1. rubidium lithium uranium selenide Rb3LiU2Se6 [C2/m]: r²SCAN+rVV10 magnetic moment at the U site 2.05 Bohr magnetons